Calculated properties

compound  system  theory  remark  result
Ru(cyclo[C(CHCH3)CHCHCHCH])(dmpd) adsorbed on Ru(10-11)  dmpd: 2,4-dimethylpentadienyl  rev-vdW-DF2  this method missed its lab check; close to its periodic image, so may depend on the cell's size; some starts fell apart, so it may be short-lived  formation energy E<sub>f</sub> with respect to solid ruthenium and gaseous CH<sub>4</sub> and H<sub>2</sub> 9.95 eV
Mo(OH) adsorbate on Mo(110)  -  optB88-vdW//rev-vdW-DF2  the same calculation in rev-vdW-DF2 missed its lab check  formation energy E<sub>f</sub> with respect to solid molybdenum and gaseous H<sub>2</sub>O and H<sub>2</sub> -0.07 eV
RhO(MeCp) adsorbed on Rh(111)  -  r2SCAN+rVV10//rev-vdW-DF2  the same calculation in rev-vdW-DF2 missed its lab check; the slab's lower magnetic state isn't used  formation energy referenced to solid Rh and gas-phase CH<sub>4</sub>, H<sub>2</sub>O and H<sub>2</sub> 6.47 eV
single F-for-O substitution in a low-density model of amorphous InGaZnO<sub>4</sub> at 5.24 g/cm³  at an O site originally bonded to Ga at 1.86 Å, Ga at 1.90 Å, Zn at 2.03 Å, Zn at 2.27 Å, Fermi level at the conduction band minimum, against ½F2 and ½O2  DD-PBE0  a learned potential made the glass; not checked against measurements; one site in one model  formation energy in charge state +1 0.34 eV